- intermetallic Sr2Au3Ga4Bi (P-4m2, tetragonal): v2-sregTM D(E) averaged from about 0.4 eV below to about 0.4 eV above EF 0.383 states/eV per atom
- intermetallic Rh2In2Sn (P4/mbm, tetragonal), (1 0 0) surface plane, 7.1 Å thin film: vdW-DF-cx calculated electronic band gap 0.00 eV
- Ni3Cu3Al2 (P3m1), Pd substituting for Ni (next to 12 Ni), 8.33% Pd: DFT (PBEsol) unit-cell parameter a 2.615 Å, unit-cell parameter c 16.11 Å, doped-site bond distance d_avg, averaged over the 12 nearest neighbours 2.567 Å, change in cell volume per atom 1.181 %
- intermetallic TiPtGa (P63/mmc, hexagonal), (11-20) surface plane, 8.7 Å thin film: HSEsol (remark: doubtful: it includes the strain energy of another functional's geometry) specific surface energy 2.19 J m⁻²
- Sn3S4Se2 (C2/m, monoclinic): r2SCAN+D3(BJ) hole effective mass mh* harmonically averaged over directions 0.480 m₀
- HfSn2Se6 (hafnium tin selenide) (R-3, rhombohedral), Sb incorporated on the Se sublattice (Sb_{Se}), 1 out of 24: HSE06+D3(BJ) (remark: doubtful: it includes the strain energy of another functional's geometry) substitution energy E_sub 2.25 eV
- Au2GaSb (gold gallium antimonide) (I-42d, tetragonal), (1 1 0) surface plane, 6.4 Å thin film: hybrid DFT (HSE06) D(E) averaged from about 0.2 eV below to about 0.2 eV above EF 0.298 states/eV per atom
- intermetallic Au3Sn2Bi (P21/m, monoclinic), (0 1 0) surface plane, 6.3 Å thin film: DFT (PBEsol) specific surface energy 0.69 J m⁻²
- Rh4PdPt3O8 (rhodium palladium platinum oxide) (R-3m, rhombohedral): MACE-MPA-0 (machine-learned potential) elastic stiffness constant C44 49.88 GPa, maximum zone-centre phonon frequency ω_max of the modelled cell 527.3 cm⁻¹, RhPdO2–RhPtO2 mixing energy (R-3m endmembers as reference) 15.43 meV per atom, ν (Hill average) 0.377, polycrystalline longitudinal elastic wave velocity vl 4.447 km s⁻¹, aggregate shear-wave velocity VS 1.978 km s⁻¹
- intermetallic Zr8Rh (I4/mmm, tetragonal): DFT (LDA) calculated electronic band gap 0.00 eV
- intermetallic MgAg6Al (P4/mmm, tetragonal), Hg incorporated on the Al sublattice (Hg_{Al}), 1 out of 4: optPBE-vdW D(E) averaged from about 0.4 eV below to about 0.4 eV above EF 0.287 states/eV per atom
- Pb2HgS3 (lead mercury sulfide) (C2/m, monoclinic): hybrid DFT (HSE06) shortest interatomic distance 2.431 Å
- intermetallic Mg4La2PdPt (Amm2, orthorhombic): DFT (PBEsol) V/N 22.9 Å³/atom
- MgTiF6 (magnesium titanium fluoride) (R-3, rhombohedral), Sb incorporated on the Ti sublattice (Sb_{Ti}), 1 out of 4: hybrid DFT (HSE06) (remark: doubtful: it includes the strain energy of another functional's geometry) substitution energy E_sub 7.76 eV
- intermetallic RuNi4 (Immm, orthorhombic), (0 0 1) surface plane, 6.2 Å thin film: DFT (PBEsol) D(E) averaged from about 0.2 eV below to about 0.2 eV above EF 1.258 states/eV per atom
- intermetallic Fe3PtPd2Ni2 (Cm, monoclinic), neutral Ni vacancy (V_{Ni}), 32-atom host supercell, chemical potentials taken from the elemental phases: mBEEF (remark: doubtful: it includes the strain energy of another functional's geometry) defect formation enthalpy ΔHf 1.60 eV
- AgNiO2 (silver nickel oxide), (001) thin film, ~7 Å thick, indexed on the ordered crystal's axes: DFT (PBEsol) D(E) averaged from about 0.2 eV below to about 0.2 eV above EF 0.312 states/eV per atom, spin polarisation in the vicinity of the Fermi level 23.40 %, maximum local spin moment 0.664 μB
- intermetallic Y4Co4Ga (C2/m, monoclinic), neutral Y vacancy (V_{Y}) (14-fold site), periodic cell with 27 atoms: DFT (PBEsol) D(E) averaged from about 0.4 eV below to about 0.4 eV above EF 1.010 states/eV per atom, spin polarisation in the vicinity of the Fermi level -8.43 %, net μ_spin per cell 2.415 μB, maximum local spin moment 0.576 μB
- Ba2V3O9 (barium vanadium oxide) (P21, monoclinic), Br incorporated on the vanadium sublattice (Br_{V}) (site 2 of 3), 1 out of 6: PBEsol+DMFT maximum dynamically screened moment of a d shell in the paramagnetic state 0.994 μB, maximum instantaneous local moment of a d shell 1.598 μB
- PdNi2B (palladium nickel boride) (Cmcm, orthorhombic), (0 1 0) surface plane, 8.3 Å thin film: HSE03 work function Φ 4.67 eV
- KFeAgF6 (potassium iron silver fluoride) (C2, monoclinic), (1 0 0) surface plane, 5.9 Å thin film: DFT (PBEsol) maximum local spin moment 3.496 μB
- intermetallic Sc4Ag2ZnGa (R-3m, rhombohedral), (11-20) surface plane, 7.1 Å thin film: r2SCAN+SOC work function Φ 3.90 eV
- Fe3Co4NiB4 (iron cobalt nickel boride) (Amm2, orthorhombic), Pt incorporated on the Fe sublattice (Pt_{Fe}) (next to 4 B, 6 Co, 4 Fe and 1 Ni), 1 out of 9: HSE03 (remark: doubtful: the run may have ended in a false, metastable or unconverged electronic or spin state) D(E) averaged from about 0.4 eV below to about 0.4 eV above EF 0.300 states/eV per atom, spin polarisation in the vicinity of the Fermi level -28.95 %, net μ_spin per cell 39.98 μB, maximum local spin moment 2.992 μB
- B4 ZnO, Au incorporated on the Zn sublattice (Au_{Zn}), 1 out of 18: DFT (r2SCAN) net μ_spin per cell 1 μB, maximum local spin moment 0.282 μB